First-principles data

SiICH<sub>3</sub>(a) → CH<sub>3</sub>(a) + SiI(a) on the molybdenum (110) surface by harmonic transition-state theory on r2SCAN+rVV10//rev-vdW-DF2 (remark: the same calculation in rev-vdW-DF2 missed its lab check on barriers; only an estimate, as no saddle converged; a reactant or product has no intact minimum) -> log10 of the backward rate constant in s⁻¹ (300 °C, per site at unit coverages) 2.4